Computed values

rev-vdW-DF2 predicts that a single Zr-for-Ni substitution 0.3 Å under the mixed Ni–Si termination of NiSi(111) (indexed with b < a < c, Zr off-site after relaxation) (remark: this method missed its lab check on pure metals; a host atom moved far off its site) has a Zr_Ni defect formation energy (μ_Zr from solid Zr, μ_Ni from ferromagnetic bulk Ni) of -0.07 eV.
harmonic transition-state theory on r2SCAN+rVV10//rev-vdW-DF2 gives the Langmuir–Hinshelwood step Al(CH$_{3}$)$_{3}$* + MoO$_{2}$I$_{2}$* → Al(CH$_{3}$)$_{3}$I* + MoO$_{2}$I* on Mo(110) (remark: the same calculation in rev-vdW-DF2 missed its lab check on barriers; an adsorbate has partly split; a pose with a barely broken bond is lower; a bond is so stretched that an adsorbate may be little more than its pieces; close to its periodic image, so may depend on the cell's size; only an estimate, as no saddle converged) a log₁₀(k_−1/s⁻¹), reverse step, per site with θ = 1 for each reacting adsorbate, T = 300 °C of 9.0.
r2SCAN+rVV10 predicts that amorphous HfO$_{2}$ after Cl-for-OH substitution at 5.0 nm⁻², from an initial OH coverage of 6.7 nm⁻² (1.20 nm² slab cell) (remark: a rebuilt layer, which a real surface needn't reach; one patch of a glass that a learned potential made) has an average Bader charge, before surface modification, on surface Hf atoms that receive 1 added Cl of 2.72 e, a post-modification mean Bader charge of surface Hf bound to 1 added Cl of 2.67 e, a mean Hf–O back-bond length before modification, for back bonds that stay intact, surface Hf bonded to 1 of the added Cl of 2.146 Å and an average length of the unbroken Hf–O back bonds after surface modification, for surface Hf atoms with 1 added Cl attached of 2.155 Å.
r2SCAN + one-dimensional multiphonon theory with HSE06 coupling gives a tantalum interstitial defect in 4H-SiC (P6$_{3}$mc, no. 186) (spin state with total moment 1 μB for defect charge 0 and 0 μB for defect charge -1) (remark: such values missed their lab check badly, and real capture can be far faster) an electron trapping cross-section at 300 K, direct multiphonon mechanism, trap charge 0 before capture of 1.5e-15 cm².
r2SCAN ΔSCF on r2SCAN+rVV10 geometries predicts that an N atom (in C6H19AlN3; bonded to H, 2 C and Al; donating an H bond to O) of reacted Al(NMe2)3 (turned into C6H19AlN3 (with H from the slab, on Al and O)) on amorphous Al$_{2}$O$_{3}$ with a surface OH density of 7.2 nm⁻² (surface coverage 0.90 nm⁻²) (remark: not checked against measurements; one small patch, and a learned potential made the glass; the surface is metastable, as it has a lower form; other products may be lower) has an E$_{b}$(N 1s) − E$_{b}$(1s of N bonded to 2 C and Al in gaseous Al(NMe2)3) of 2.52 eV, an initial-state part of the N 1s shift (relative to N bonded to 2 C and Al in gaseous Al(NMe2)3) of 2.95 eV and a final-state (screening) part of the N 1s shift (relative to N bonded to 2 C and Al in gaseous Al(NMe2)3) of -0.43 eV.
r²SCAN predicts that a Ga atom (with a share of the trapped electrons; neighbours O at 1.84, 1.86 and 1.92 Å; nearest metal In at 2.63 Å; 1.71 Å from the defect) at an O vacancy holding one H (charge -1; as H on metal; the missing O was bonded to 2 In, 1 Ga and 1 Zn; nearest metals Zn at 1.7 Å, Ga at 1.7 Å, In at 2.0 Å, In at 2.3 Å and Zn at 3.2 Å) in InGaZnO$_{4}$ quenched into the amorphous state at 3 K ps⁻¹ (remark: not checked against measurements; a learned potential made the glass; it may ionize in a larger cell; metals trap two of the electrons, and in HSE06 such forms are almost never as stable as charge +1; without the cell's charged background, about 0.2 eV higher per unit of positive charge; with the core hole its sign may differ) has an initial-state Ga 1s core-level binding energy shift relative to the Ga average in the defect-free film of 0.07 eV and a Ga 1s binding energy shift without final-state effects, relative to the same atom in the absence of the defect of 0.27 eV.
r2SCAN+rVV10 predicts that the reaction Si-O + HCl → Si-Cl + H-O of one molecule with one Si-O bond in amorphous SiO2 with one OH group to six Si (modelled as Si36O75H6) (at one 1.59 Å bond picked as typical, with the attacked Si bonded to 4 O, and the leaving O to 2 Si at an angle of 172° to the bond, in the product) (remark: the glass is a bond-switching model; the attacked bond doesn't fully break) has a Bader charge on the attacked Si atom of 3.22 e, a Bader effective charge of the departing O atom of -1.53 e, a net Bader charge on the reacting molecule's Cl of -0.74 e and a partial charge (Bader) on the transferred H of 0.69 e.
GGA-PBEsol predicts that the band of the Si-H stretch of SiH bonded to three Si (one mode per cell) at the reacting site before the step N-H* + SiMe3(NMe2) → N-SiMe3* + HNMe2 on (NH$_{2}$ + H)/Si(100)-(2×1) with one pair on every dimer and all pairs oriented alike along the row (1.2 nm² per periodic cell) (remark: not checked against measurements; rough, from few k-points) has a per-cell infrared absorption intensity summed over x and y in the surface plane of 38 km/mol.